{"compound": "Si/Ti-terminated C54-TiSi2(131) surface with one top-plane Si atom replaced by Mo", "system": "axes chosen so that a < b < c", "method": "rev-vdW-DF2", "remark": "this method missed its lab check on pure metals", "substitution energy of Mo for Si relative to bulk Mo and bulk Si [eV]": 1.71, "solute segregation energy (zero at the corresponding site 4.6 Å deep, negative where this site is more stable) [eV]": 0.02}
{"compound": "monoclinic HfO2", "space_group": "P21/c", "system": "Ca on Hf's site next to N on O's site, charge +3, on the O site with 3 Hf at 2.04 to 2.14 Å", "method": "DFT (r2SCAN)", "q_Bader(O) for one atom 1.3 Å from the defect center [e]": -0.87, "q_Bader(O) for one atom 2.0 Å from the defect center [e]": -0.88, "q_Bader(O) for one atom 2.5 Å from the defect center [e]": -1.30, "q_Bader(Hf) for one atom 2.7 Å from the defect center [e]": 2.59, "q_Bader(O) for one atom 2.7 Å from the defect center [e]": -1.35, "avg. Bader charge (2 O sites, 2.8 Å from defect center) [e]": -1.34}
{"compound": "S diffusion along the coincidence interface of Rh(111) with Ti-terminated TiN(111)", "system": "matched at 16:13 surface cells, rotated by 13.9°, TiN strained by -0.4% and -0.4%", "method": "DFT (r2SCAN)", "remark": "this method missed its lab check; an idealized interface", "ΔE_sub of S relative to the most stable S state there [eV]": 0.00, "energy of the S_Rh–v_Rh pair above the most favourable S configuration there [eV]": 0.55, "excess energy of interstitial or interstitialcy S over the most favorable S state there [eV]": 1.05}
{"compound": "beta-ZrF4 (-111)", "system": "reaction ZrI3* + F* → Zr vacancy + ZrFI3(g) at a top Zr atom (originally bonded to 6 F), lateral cell area of 1.80 nm²", "method": "rev-vdW-DF2//r²SCAN+rVV10", "remark": "not checked against measurements", "energy required for desorption of the etch product [eV]": 1.17}
{"compound": "Si–Si bond oxidation by H2O2 in water (Si(OH)3-Si(GeH3)3 cluster model of SiGe)", "system": "extra explicit H2O: 3, etchant: 1 mol/L, reaction type: multistep oxidation", "method": "r²SCAN-D4/SMD//B3LYP-D4", "remark": "this method missed its lab check", "ΔG‡(25 °C, largest rise from reactants or any earlier minimum) [kJ/mol]": 54.1, "log10 of the Eyring rate constant per bond (s⁻¹) at 25 °C and 1 M etchant": 3.3}
{"compound": "F-covered AlN(0001) (3 F per 4 topmost Al)", "system": "C atom (bonded to 3 H and C) of intact adsorbed EtOH, surface coverage 1.00 nm⁻²", "method": "HSE06 ΔSCF on r²SCAN+rVV10 geometries", "remark": "its lab check passed, but had no case like this; the slab has an unscreened polarization field; the slab's own field lowers the top's lines by roughly 0.55 eV against the substrate's; a bond of the surface opens", "C 1s binding energy (referenced to the vacuum level of the adsorbate-free surface, calibrated to one measured line) [eV]": 290.74}
{"compound": "a 5-atom Ir cluster on bare monoclinic ZrO2(-111)", "system": "lowest form found, unreacted with the surface", "method": "rev-vdW-DF2", "remark": "the same calculation in r2SCAN+rVV10 missed its lab check; rests on an intact structure that is metastable against reacting with the surface", "binding energy per atom relative to isolated adatoms (positive = bound) [eV]": 2.03, "energy required to detach a single atom from the cluster onto the bare surface as an isolated adatom [eV]": 2.59, "fragmentation energy, N → 3 + 2 atoms, both fragments adsorbed [eV]": 2.88}
{"compound": "amorphous In2O3 (a-In2O3)", "system": "nearest metal to an H on metal at an O vacancy holding one H (charge -1; with two electrons trapped on metals)", "method": "HSE06 on r²SCAN geometries", "remark": "such values missed their lab check, which had only other elements; a learned potential made the glass; most sites may ionize in a larger cell; some sites aren't minima in HSE06; some sites include a lasting rearrangement of the glass; most sites are probably less stable than at charge +1", "mean absolute nuclear quadrupole coupling constant C_Q of indium-115 across 9 sites where that atom is indium [MHz]": 299, "lower end of the range of ¹¹⁵In C_Q magnitudes at 9 indium sites [MHz]": 147, "upper end of the range of ¹¹⁵In C_Q magnitudes at 9 indium sites [MHz]": 462, "1σ dispersion in the magnitude of C_Q (e²qQ/h) for ¹¹⁵In over 9 indium sites [MHz]": 104, "size of the quadrupole coupling C_Q of ¹¹⁵In, mean over the 4 sites where it's bonded to 4 O and 1 H [MHz]": 323, "size of the quadrupole coupling C_Q of ¹¹⁵In, mean over the 4 sites where it's bonded to 5 O and 1 H [MHz]": 296}
{"compound": "amorphous In-Zn oxide (In:Zn = 1:5)", "system": "O atom (bonded to 2 In and 2 Zn; 3.66 Å from the defect) at interstitial H (charge -1; as a hydroxyl; nearest metals Zn at 2.3 Å, Zn at 2.3 Å, Zn at 2.6 Å, In at 2.6 Å and In at 2.6 Å)", "method": "DFT (r2SCAN)", "remark": "such values missed their lab check; a learned potential made the glass; metals trap two of the electrons, and in HSE06 such forms are almost never as stable as charge +1; the sign means little, as η is near 1", "NQCC C_Q for ¹⁷O [MHz]": -3.35, "electric field gradient asymmetry parameter": 0.94}
{"compound": "gas-phase dissociative ionization e⁻ + Se(OH)(OtBu) → Se(OtBu)⁺ + OH + 2 e⁻", "method": "B2GP-PLYP-D3(BJ)//ωB97X-D3(BJ)", "remark": "not checked against measurements", "thermochemical threshold Eth(0 K) [eV]": 10.90}
{"compound": "bare (111)-oriented gold surface", "system": "ordered monolayer of the alkyne C8H6 (R-C≡CH → RCC* + ½ H2, R = phenyl), Γ = 3.92 molecules nm⁻², 2/cell", "method": "rev-vdW-DF2", "remark": "this kind of calculation missed its lab check; such changes were mostly too negative; without the herringbone reconstruction", "ΔΦ [eV]": -1.80}
{"compound": "Mo", "space_group": "Im-3m, #229", "system": "ordered alloy with lead at a site fraction x = 1/16 on the molybdenum sublattice, charge-neutral Mo15Pb cell with Pm-3m symmetry, uniaxial tensile loading along [100], all other stress components relaxed to zero", "method": "DFT (r2SCAN)", "spacing of the Mo-Mo neighbours stretched most by the load at 0% strain in tension [Å]": 3.263, "spacing of the Mo-Mo neighbours stretched most by the load at 1% strain in tension [Å]": 3.301, "spacing of the Mo-Mo neighbours stretched most by the load at 2.5% strain in tension [Å]": 3.358, "spacing of the Mo-Mo neighbours stretched most by the load at 5% strain in tension [Å]": 3.458, "spacing of the Mo-Mo neighbours stretched most by the load at 7.5% strain in tension [Å]": 3.562, "spacing of the Mo-Mo neighbours stretched most by the load at 10% strain in tension [Å]": 3.667}